Calculated properties

Q: What does WC give for L12 PtNi3 in Pm-3m?
A: The spin polarisation near the Fermi level is -65.74 % and the largest spin moment on one atom is 0.734 μB.

Task: estimate the PBE result for Ba2RuVO6 in P4/mmm (+2% [110] uniaxial strain, lateral dimensions fixed) (remark: doubtful).
Answer: spin polarisation near the Fermi level -7.20 %

Task: estimate the PBEsol result for TiMoNi4 in F-43m.
Answer: spin polarisation near the Fermi level -0.46 % and largest spin moment on one atom 0.556 μB

Q: What does PBE give for MnCuTe2 in P4/mmm?
A: The spin polarisation near the Fermi level is -7.80 % and the largest spin moment on one atom is 3.843 μB.

Q: What does LDA give for Ti2TaCo3 in P4/mmm (at the lattice parameters of Ti2TaRu3) (remark: doubtful)?
A: The spin polarisation near the Fermi level is -4.51 % and the largest spin moment on one atom is 0.107 μB.

Task: estimate the PBE+D3(BJ) result for WTiS2Te2 in P-6m2 (remark: doubtful).
Answer: spin polarisation near the Fermi level 26.39 %

Task: estimate the PBEsol result for La2ScFeO6 in P4/mmm (remark: doubtful).
Answer: spin polarisation near the Fermi level -77.85 % and largest spin moment on one atom 2.109 μB

Task: estimate the PBEsol result for Ba2Mn3As2O2 in I-4m2 (uniaxial strain ε = -3% along [110]) (remark: doubtful).
Answer: spin polarisation near the Fermi level -44.01 %